Computed values

WSi2, step edge parallel to [001] between (110) terraces, C11b structure, unreconstructed, one layer high, from the vicinal (530) surface with terraces 9.1 Å wide | r²SCAN+rVV10 on rescaled PBEsol geometries (remark: this method missed its lab check) | E_step per period along the step 1119 meV | ledge energy per unit length 143.5 meV/Å
Cu (Fm-3m), open ledge with line direction [11-2] on the (111)-oriented surface, obtained from the unreconstructed stepped (132) surface with single-layer steps and 5.0 Å terraces | RPBE on rescaled PBEsol geometries (remark: the same calculation in r2SCAN+rVV10 missed its lab check) | E_step per period along the step 475 meV | ledge energy per unit length 105.4 meV/Å